{"compound": "reaction Al(N(CH3)2)(Me-amd)* → Al(N(CH3)2)* + Me-amd* on Al/Cu-terminated η2-CuAl(001) (axes b < c < a)", "system": "Me-amd: N,N'-dimethylacetamidinate", "method": "harmonic transition-state theory on r2SCAN+rVV10//rev-vdW-DF2", "remark": "the same calculation in rev-vdW-DF2 missed its lab check on barriers; the saddle has no imaginary mode on a rigid slab; DFT didn't follow the whole path", "log10 of the forward rate constant in s⁻¹ (200 °C)": 0.5, "log10 of the forward rate constant in s⁻¹ (300 °C)": 2.5, "log10 of the forward rate constant in s⁻¹ (400 °C)": 3.9, "log10 of the backward rate constant in s⁻¹ (300 °C, per site at unit coverages)": 0.4}
{"compound": "AlEt3 adsorbed on Si(111), with one Cl on each top Si atom", "system": "coverage 0.87 per nm², intact", "method": "r2SCAN+rVV10", "shortest nonbonded distance from adsorbate Al to surface Cl [Å]": 3.16}
{"compound": "α-alumina", "space_group": "R-3c, no. 167", "system": "substitutional hafnium impurity at the aluminum site paired with a substitutional fluorine impurity at the oxygen site, charge -1, spin 1/2, about C1 symmetry, nucleus: F with 1 Al at 1.76 Å and 1 Hf at 2.11 Å, part of the defect, 2.11 Å from the atom with the most spin", "method": "HSE06 hybrid DFT", "remark": "in a test radical the isotropic part was over 25% off the all-electron value", "isotropic ¹⁹F hyperfine coupling a [MHz]": 73.9, "axial ¹⁹F hyperfine coupling b (A∥ = a + 2b) [MHz]": 64.5}
{"compound": "bare m-HfO2(-111) surface", "system": "one impact of a neutral 50 eV Ar atom, incident at 75° from the normal, on a line that passes 0.52 Å from O at the top and 1.84 Å from Hf 0.9 Å below the top, slab at 0 K", "method": "r2SCAN molecular dynamics", "remark": "not checked against measurements; one trajectory, not a mean", "kinetic energy of the reflected Ar [eV]": 21.63, "share of its energy that the reflected Ar keeps [%]": 43.3, "exit angle of the reflected Ar (from the normal) [degrees]": 62, "scattering angle of the reflected Ar (from its incident direction) [degrees]": 43}
{"compound": "one H2 molecule on unsupported monolayer 1H-MoSe2 with a single top-side Se vacancy", "method": "rev-vdW-DF2 on r2SCAN+rVV10 geometries", "remark": "r2SCAN+rVV10 missed its lab check on the few such cases measured; the molecule can also react with the sheet", "adsorption energy (in its physisorption well on the upper side, negative if bound) [eV]": -0.076}
{"compound": "the gas-phase dissociation Mg(OH)(hfac) → Mg(OH) + hfac", "system": "hfac: hexafluoroacetylacetonato", "method": "PBE0-D3(BJ)//ωB97X-D3(BJ)", "remark": "not checked against measurements", "bond dissociation energy at 0 K [eV]": 5.23}
{"compound": "4H-silicon carbide", "system": "carbon self-interstitial paired with a substitutional scandium impurity at the silicon site, in its lowest form at each charge", "method": "HSE06 hybrid DFT", "remark": "not checked against measurements", "lowest principal value of the elastic dipole (positive if it expands the crystal) (charge 0) [eV]": 10.4, "middle principal value of the elastic dipole (positive if it expands the crystal) (charge 0) [eV]": 29.1, "highest principal value of the elastic dipole (positive if it expands the crystal) (charge 0) [eV]": 45.2}
{"compound": "an extra Cl atom in amorphous W64B20N16", "system": "in one cell, at the highest saddle of the easiest endless path, with nearby atoms W 2.22, W 2.27, W 2.31, W 2.44, N 2.53, N 2.55, W 2.57 Å away, without zero-point energy", "method": "PBEsol on rescaled r2SCAN geometries", "remark": "not checked against measurements; an unconverged hop may be higher; for H in metallic glasses such barriers are mostly above the measured ones; a learned potential made the glass", "activation energy of permeation (per atom, from Cl2 gas) [eV]": 5.31}